Calculated properties

## [Bi(C2HO4)(H2O)6]²⁺ in aqueous solution, dodecahedral, singlet, ligand bound by 2 carboxyl O, protonated at carboxyl O; ligand, in any protonation state: oxalate
ωB97M-V/SMD//B3LYP-D4 with no outer waters results
Wiberg bond order, Bi–carboxyl O (minimum): 0.18
largest Wiberg bond index between Bi and a carboxyl O of the ligand: 0.32
lowest Bi–OH2 Wiberg bond index: 0.20
Bi–H₂O Wiberg bond order (highest value): 0.25